anion dissociation (MoOFCl⁻ → MoOCl + F⁻, gas phase) by ωB97M-V//ωB97X-D3(BJ) (remark: not checked against measurements) → fragmentation energy at 0 K 4.28 eV
gas-phase dissociation WOCl4(SMe2)⁺ (in loosely held pieces) → WOCl3(SMe2) + Cl⁺ by ωB97M-V//ωB97X-D3(BJ) (remark: not checked against measurements; DFT may falsely share the charge between the ion's pieces) → fragmentation energy at 0 K 6.41 eV
gas-phase dissociation 4-NCC6H4NH2⁻ → C6H6N⁻ (SMILES Nc1cc[c]cc1) + CN, parent molecule: 4-aminobenzonitrile by ωB97M-V//ωB97X-D3(BJ) (remark: not checked against measurements; unsure, as CCSD(T) disagrees; more diffuse functions might bind the anion more; the ion is at best metastable; a dipole-bound anion wouldn't show in this basis) → fragmentation energy at 0 K 4.93 eV
gas-phase dissociation GaH(OMe)⁺ → Ga(OMe)⁺ + H by ωB97M-V//ωB97X-D3(BJ) (remark: not checked against measurements) → fragmentation energy at 0 K 2.84 eV
gas-phase dissociation Si(GeH3)(OMe)3⁻ → Si(OMe)3 + GeH3⁻ by ωB97M-V//ωB97X-D3(BJ) (remark: not checked against measurements; the ion is at best metastable) → fragmentation energy at 0 K 1.12 eV
gas-phase dissociation SiMe2(iPr)⁻ → SiMe2 + iPr⁻ by ωB97M-V//ωB97X-D3(BJ) (remark: not checked against measurements) → fragmentation energy at 0 K 3.57 eV
gas-phase dissociation ZnCl(OPh)⁺ → Zn(OPh)⁺ + Cl by ωB97M-V//ωB97X-D3(BJ) (remark: not checked against measurements; a ground state's spin is unsure) → fragmentation energy at 0 K 4.01 eV
gas-phase dissociation (SiMeCl2)2⁻ → CH3SiCl2SiCl2 + CH3⁻, parent molecule: 1,1,2,2-tetrachloro-1,2-dimethyldisilane by ωB97M-V//ωB97X-D3(BJ) (remark: not checked against measurements) → fragmentation energy at 0 K 4.36 eV
the gas-phase dissociation NHiPr⁺ (rearranged) → (CH3)2CNH + H⁺, parent molecule: isopropylaminyl radical by ωB97M-V//ωB97X-D3(BJ) (remark: not checked against measurements) → fragmentation energy at 0 K 9.65 eV
the gas-phase dissociation MoOCl(OiPr)⁺ → MoCl(OiPr) + O⁺ by ωB97M-V//ωB97X-D3(BJ) (remark: not checked against measurements) → fragmentation energy at 0 K 12.33 eV
gas-phase dissociation AlCl2(dmae)⁺ → AlCl(dmae)⁺ + Cl, dmae: 2-dimethylaminoethoxo by ωB97M-V//ωB97X-D3(BJ) (remark: not checked against measurements) → fragmentation energy at 0 K 1.67 eV
gas-phase dissociation Zr(MeCp)Me(OMe)⁻ → Zr(MeCp)(OMe) + CH3⁻ by ωB97M-V//ωB97X-D3(BJ) (remark: not checked against measurements) → fragmentation energy at 0 K 3.20 eV
gas-phase dissociation MgCl(NHMe)⁻ → Mg(NHMe) + Cl⁻ by ωB97M-V//ωB97X-D3(BJ) (remark: not checked against measurements) → fragmentation energy at 0 K 1.90 eV
the gas-phase dissociation ZnEt(OEt)⁻ → Zn(OEt) + C2H5⁻ by ωB97M-V//ωB97X-D3(BJ) (remark: not checked against measurements; the ion is at best metastable) → fragmentation energy at 0 K 3.09 eV
anion dissociation (GaF$_2$⁻ → GaF + F⁻, gas phase) by ωB97M-V//ωB97X-D3(BJ) (remark: not checked against measurements) → fragmentation energy at 0 K 2.41 eV
the gas-phase dissociation GeH2Et⁻ → GeH2 + C2H5⁻ by ωB97M-V//ωB97X-D3(BJ) (remark: not checked against measurements) → fragmentation energy at 0 K 3.65 eV
the gas-phase dissociation LaCl2(SH)⁻ → LaCl2⁻ + SH by ωB97M-V//ωB97X-D3(BJ) (remark: not checked against measurements) → fragmentation energy at 0 K 4.07 eV
gas-phase dissociation TeMe(SH)⁺ → TeMe⁺ + SH by ωB97M-V//ωB97X-D3(BJ) (remark: not checked against measurements) → fragmentation energy at 0 K 2.58 eV
gas-phase dissociation SiMe2(OH)⁻ → SiMe2⁻ + OH by ωB97M-V//ωB97X-D3(BJ) (remark: not checked against measurements) → fragmentation energy at 0 K 4.85 eV
the gas-phase dissociation InMe2(NEtMe)⁻ → InMe2⁻ + NEtMe by ωB97M-V//ωB97X-D3(BJ) (remark: not checked against measurements) → fragmentation energy at 0 K 1.75 eV
the gas-phase dissociation InMe(OH2)⁺ → In(OH2)⁺ + CH3 by ωB97M-V//ωB97X-D3(BJ) (remark: not checked against measurements) → fragmentation energy at 0 K 0.56 eV
gas-phase dissociation GeMe3(NC4H8)⁺ → GeMe3⁺ + NC4H8, ligand: pyrrolidino by ωB97M-V//ωB97X-D3(BJ) (remark: not checked against measurements) → fragmentation energy at 0 K 2.47 eV
the gas-phase dissociation BuPO3H2⁻ → CH3CHCH2CH2P(O)(OH)2 + H⁻, parent molecule: butylphosphonic acid by ωB97M-V//ωB97X-D3(BJ) (remark: not checked against measurements; more diffuse functions might bind the anion more; the ion is at best metastable) → fragmentation energy at 0 K 3.01 eV
the gas-phase dissociation TiCl3(NEtMe)⁻ → TiCl2(NEtMe) + Cl⁻ by ωB97M-V//ωB97X-D3(BJ) (remark: not checked against measurements) → fragmentation energy at 0 K 2.71 eV